First-principles data

MgMnSiO4 (Imma, orthorhombic), (110) surface / r2SCAN / specific surface energy: 0.41 J/m²
Fe5Ir (Cmmm, orthorhombic), (001) surface / r2SCAN / specific surface energy: 2.55 J/m²
Cu2CdSiTeS3 (Cm, monoclinic), (110) surface / r2SCAN / specific surface energy: 0.45 J/m²
CCl2F2 (Fdd2, orthorhombic), (010) surface / r²SCAN+rVV10 / specific surface energy: 0.08 J/m²
Ba2CaGe2N2 (P21/m), (20-1) surface / r2SCAN / specific surface energy: 0.63 J/m²
Nb3Fe20B6 (Fm-3m, cubic), (110) surface / r2SCAN / specific surface energy: 2.69 J/m²
Rh2In5 (C2/m, monoclinic), (11-1) surface / r²SCAN+rVV10 / specific surface energy: 1.18 J/m²
cubic BaZrO3 (Pm-3m), (210) surface / r²SCAN+rVV10 / specific surface energy: 1.65 J/m²
Cu2HfIn (Fm-3m, cubic), (111) surface / r2SCAN / specific surface energy: 1.69 J/m²
Sr2PCl (R-3m, rhombohedral), (10-17) surface / r²SCAN+rVV10 / specific surface energy: 0.56 J/m²
Ag2In2TeS3 (C2, monoclinic), (110) surface / r2SCAN / specific surface energy: 0.36 J/m²
Dy2Ni2Cd3 (Cmmm, orthorhombic), (131) surface, nonmagnetic calculation / r2SCAN / specific surface energy: 1.02 J/m²